DFT results

Calculations on Bi2ScRhO6 (P21/c) with r2SCAN meta-GGA yield a formation energy from the elements of -1.8 eV per atom.
Calculations on Ce4CI2BrCl2 (C2/m) with r2SCAN+U yield a formation energy from the elements of -1.7 eV per atom.
Calculations on MnCr3P4O16 (Pm) with r2SCAN+U yield a formation energy from the elements of -2.4 eV per atom.
With r2SCAN meta-GGA, we obtain for YBiO3 (R-3) a formation energy from the elements of -2.5 eV per atom.
With r2SCAN meta-GGA, we obtain for ScNi6Al6 (Immm) a formation energy from the elements of -0.6 eV per atom.
Calculations on C8H4CaO4 (P21/c) with r2SCAN+rVV10 yield a formation energy from the elements of -0.8 eV per atom.
With r2SCAN meta-GGA, we obtain for Ni3Rh2Pt3 (Immm) a formation energy from the elements of -0.1 eV per atom.
Measurements on SiO2 (α-tridymite) find a formation enthalpy of -909.06 kJ/mol (298 K). With r2SCAN meta-GGA, we obtain for SiO2 (silica) (I-4) a formation energy from the elements of -3.0 eV per atom.
With r2SCAN meta-GGA, we obtain for AgPtY2 (Pmc21) a formation energy from the elements of -0.8 eV per atom.
Calculations on C18H18ClNOS (P-1) with r2SCAN+rVV10 yield a formation energy from the elements of -0.1 eV per atom.
Calculations on CdLaRbTe3 (Cmcm) with r2SCAN+rVV10 yield a formation energy from the elements of -1.3 eV per atom.
With r2SCAN meta-GGA, we obtain for W3TaTi (Cm) a formation energy from the elements of -0.1 eV per atom.